Computed values

gamma-Ge3N4 by Meep, on r2SCAN with the gap of HSE06 -> flat-lens zone efficiency η under 532 nm illumination 57.3 %